* Y4ZnS2 (space group Cmcm): DFT-r2SCAN interband part of Im ε(ω) at a photon energy of 3 eV 6.9, interband part of Im ε(ω) at a photon energy of 5 eV 6.0
* Y2Ru5InB2 (space group P4/mbm): DFT-r2SCAN interband part of Im ε(ω) at a photon energy of 0.5 eV 59, interband part of Im ε(ω) at a photon energy of 0.75 eV 47, interband part of Im ε(ω) at a photon energy of 1 eV 45, interband part of Im ε(ω) at a photon energy of 1.25 eV 26, interband part of Im ε(ω) at a photon energy of 1.5 eV 22, interband part of Im ε(ω) at a photon energy of 2 eV 12
* PdInGa2 (space group Cmcm): DFT-r2SCAN interband part of Im ε(ω) at a photon energy of 3 eV 12, interband part of Im ε(ω) at a photon energy of 5 eV 6.2
* Ca2Pt3Ga (space group R-3m, No. 166): DFT-r2SCAN interband part of Im ε(ω) at a photon energy of 3 eV 9.2, interband part of Im ε(ω) at a photon energy of 5 eV 5.0
* CePdP (space group P6_3/mmc, No. 194): DFT-r2SCAN interband part of Im ε(ω) at a photon energy of 0.5 eV 11, interband part of Im ε(ω) at a photon energy of 0.75 eV 3.7, interband part of Im ε(ω) at a photon energy of 1 eV 3.8, interband part of Im ε(ω) at a photon energy of 1.25 eV 4.4, interband part of Im ε(ω) at a photon energy of 1.5 eV 19, interband part of Im ε(ω) at a photon energy of 2 eV 20
* MgZn5 (space group Cmmm, No. 65): DFT-r2SCAN interband part of Im ε(ω) at a photon energy of 0.5 eV 198, interband part of Im ε(ω) at a photon energy of 0.75 eV 120, interband part of Im ε(ω) at a photon energy of 1 eV 63, interband part of Im ε(ω) at a photon energy of 1.25 eV 28, interband part of Im ε(ω) at a photon energy of 1.5 eV 16, interband part of Im ε(ω) at a photon energy of 2 eV 9.8
* Ba2Pd2In (space group Fdd2, No. 43): DFT-r2SCAN interband part of Im ε(ω) at a photon energy of 0.5 eV 36, interband part of Im ε(ω) at a photon energy of 0.75 eV 42, interband part of Im ε(ω) at a photon energy of 1 eV 31, interband part of Im ε(ω) at a photon energy of 1.25 eV 28, interband part of Im ε(ω) at a photon energy of 1.5 eV 23, interband part of Im ε(ω) at a photon energy of 2 eV 11
* SrMgZnSn2 (space group P4/nmm): DFT-r2SCAN interband part of Im ε(ω) at a photon energy of 3 eV 18, interband part of Im ε(ω) at a photon energy of 5 eV 5.0